Computed values

Task: estimate the GGA-PBE result for CdHg3SeSTe2 (space group Cm).
Answer: formation energy -0.23 eV/atom

Task: estimate the LAK result for Sn4S5Se3 (space group Pm) (remark: doubtful: it includes the strain energy of another functional's geometry).
Answer: formation energy -0.42 eV/atom

Task: estimate the LAK result for MnFePdNi2Pt3 (space group Amm2) (remark: doubtful: it includes the strain energy of another functional's geometry).
Answer: formation energy -0.39 eV/atom

Task: estimate the rev-vdW-DF2 result for 1T-TaSe$_{2}$ (remark: doubtful: it includes the strain energy of another functional's geometry).
Answer: formation energy -0.79 eV/atom

Task: estimate the GGA-PBE result for Na4SbVAs4 (space group I222).
Answer: formation energy -0.34 eV/atom

Task: estimate the PW91 result for TlAlSe2 (space group I4/mcm) (remark: doubtful: it includes the strain energy of another functional's geometry).
Answer: formation energy -0.75 eV/atom

Q: What does r²SCAN give for Ge$_{2}$SSe (space group Pmn2$_{1}$) (remark: doubtful: it includes the strain energy of another functional's geometry)?
A: The formation energy is -0.23 eV/atom.

Q: What does GGA-PBEsol give for the palladium nickel germanide PdNiGe$_{2}$ (space group Pmc2$_{1}$)?
A: The formation energy is -0.43 eV/atom.

Task: estimate the TPSS result for the indium gallium phosphide In$_{2}$Ga$_{5}$P$_{7}$ (space group Imm2) (remark: doubtful: it includes the strain energy of another functional's geometry).
Answer: formation energy -0.34 eV/atom

Q: What does GGA-PBEsol give for a 2D sheet of ZrSnS$_{2}$TeSe?
A: The formation energy is -0.77 eV/atom.

Task: estimate the r²SCAN result for InGaAl2Sb4 (space group Pm, No. 6) (remark: doubtful: it includes the strain energy of another functional's geometry).
Answer: formation energy -0.24 eV/atom

Q: What does GGA-PBEsol give for 4H-NbSe$_{2}$ (space group P$\bar{6}$m2) (remark: doubtful: it includes the strain energy of another functional's geometry)?
A: The formation energy is -0.87 eV/atom.